gaseous WOCl4(AsH3), name: (arsine)tetrachlorooxotungsten
functional: binary-encounter-Bethe (BEB) theory on Hartree-Fock orbitals with an ωB97M-V threshold
remark: not checked against measurements; Hartree-Fock's electronic state may differ from DFT's
total ionisation cross section σ_ion for 12 eV electrons: 0.256 Å²
total ionisation cross section σ_ion for 15 eV electrons: 2.00 Å²
total ionisation cross section σ_ion for 20 eV electrons: 7.06 Å²
total ionisation cross section σ_ion for 30 eV electrons: 14.1 Å²
total ionisation cross section σ_ion for 50 eV electrons: 19.9 Å²
total ionisation cross section σ_ion for 70 eV electrons: 21.1 Å²